RPBE + harmonic transition-state theory on rescaled r2SCAN geometries and vibrations run on tantalum monocarbide in Fm-3m, no. 225, migration of the I interstitial, resting configuration: I substitutes for C and expels it, in I2 gas at 1 bar, ideal dilute solution without compound formation (remark: not checked against measurements; the small cell strains the interstitial, raising its energy; the small cell strains the saddle, raising its energy; a lower path may have been missed) finished: base-10 logarithm of the permeability in atoms per meter per second at 100 °C = -240.6, base-10 logarithm of the permeability in atoms per meter per second at 400 °C = -125.7, base-10 logarithm of the permeability in atoms per meter per second at 800 °C = -72.3
PBEsol + harmonic transition-state theory on rescaled r2SCAN geometries and vibrations run on CoSi in P213, H migration by the interstitial mechanism, no tunneling, under 1 bar of H2, as if the solution stayed dilute and no compound formed (remark: not checked against measurements; one hop wasn't confirmed by a DFT saddle, so a barrier may be higher) finished: base-10 logarithm of the permeability in atoms per meter per second at 100 °C = -3.0, base-10 logarithm of the permeability in atoms per meter per second at 400 °C = 7.0, base-10 logarithm of the permeability in atoms per meter per second at 800 °C = 11.6
r2SCAN+rVV10 + harmonic transition-state theory on rescaled r2SCAN geometries and vibrations run on RuTi in Pm-3m, no. 221, migration of the Cl interstitial, Cl2 atmosphere at 1 bar, treated as a dilute solid solution with no compound precipitation (remark: not checked against measurements) finished: base-10 logarithm of the permeability in atoms per meter per second at 100 °C = -67.8, base-10 logarithm of the permeability in atoms per meter per second at 400 °C = -29.7, base-10 logarithm of the permeability in atoms per meter per second at 800 °C = -12.0
r2SCAN + harmonic transition-state theory run on Ti2AlN in P63/mmc, C migration by the interstitial mechanism, at rest C takes a site of N and pushes that atom out, in the fastest direction, within the (001) plane, under 1 bar each of CH4 and H2, as if the solution stayed dilute and no compound formed (remark: not checked against measurements; the lowest interstitial has a host atom off its site, which may take a high barrier to reach; in the undisturbed crystal it would dissolve less, bind to vacancies more strongly and perhaps move faster; reaching this path from the most stable site may cost more) finished: base-10 logarithm of the permeability in atoms per meter per second at 100 °C = -15.1, base-10 logarithm of the permeability in atoms per meter per second at 400 °C = 3.9
PBEsol + harmonic transition-state theory on rescaled r2SCAN geometries and vibrations run on vanadium metal in Im-3m, no. 229, migration of the F interstitial, F2 atmosphere at 1 bar, treated as a dilute solid solution with no compound precipitation (remark: not checked against measurements; run without spin, though r2SCAN would give the crystal moments; beyond the dilute limit, so only a formal value) finished: base-10 logarithm of the permeability in atoms per meter per second at 100 °C = 36.0, base-10 logarithm of the permeability in atoms per meter per second at 400 °C = 27.9, base-10 logarithm of the permeability in atoms per meter per second at 800 °C = 24.2
r2SCAN + harmonic transition-state theory run on titanium disilicide in Fddd, no. 70, migration of the P interstitial, resting state: P_Si + kicked-out Si, ∥ [100] (fastest direction), cell setting a ≤ b ≤ c, 1 bar P2 atmosphere, hypothetical dilute solution without compound formation (remark: not checked against measurements; the lowest interstitial has a host atom off its site, which may take a high barrier to reach; in the undisturbed crystal it would dissolve less, bind to vacancies more strongly and perhaps move faster; one saddle of the network is mostly a move of host atoms, with an assumed prefactor; an unconverged hop may be higher) finished: base-10 logarithm of the permeability in atoms per meter per second at 100 °C = -3.5
r2SCAN+rVV10 + harmonic transition-state theory on rescaled r2SCAN geometries and vibrations run on OsAl in Pm-3m, no. 221, migration of the I interstitial, lowest-energy state has I occupying an Al site with that Al displaced, partial pressures of HI and H2 both 1 bar, assuming dilute solution and no compound (remark: not checked against measurements; the lowest interstitial has a host atom off its site, which may take a high barrier to reach; the small cell strains the interstitial, raising its energy; the small cell strains the saddle, raising its energy; one saddle of the network is mostly a move of host atoms, with an assumed prefactor; reaching this path from the most stable site may cost more) finished: base-10 logarithm of the permeability in atoms per meter per second at 100 °C = -139.5, base-10 logarithm of the permeability in atoms per meter per second at 400 °C = -70.0, base-10 logarithm of the permeability in atoms per meter per second at 800 °C = -37.7
RPBE + harmonic transition-state theory run on cobalt metal in Fm-3m, no. 225, migration of the Br interstitial, ferromagnetic, on the way Br takes a site of Co and pushes that atom out, under 1 bar of Br2, as if the solution stayed dilute and no compound formed (remark: not checked against measurements; the small cell strains the interstitial, raising its energy; the small cell strains the saddle, raising its energy; one saddle of the network is mostly a move of host atoms, with an assumed prefactor) finished: base-10 logarithm of the permeability in atoms per meter per second at 100 °C = -73.5, base-10 logarithm of the permeability in atoms per meter per second at 400 °C = -32.4, base-10 logarithm of the permeability in atoms per meter per second at 800 °C = -13.2